DFT results

Cr2Mo2C3 (#12)
functional: r²SCAN
mean atomic volume: 10.6 Å3/atom

Zn4CdMgSe6 (#156), -1.5% uniaxial strain along [1-100]
functional: HSE
mean atomic volume: 24.4 Å3/atom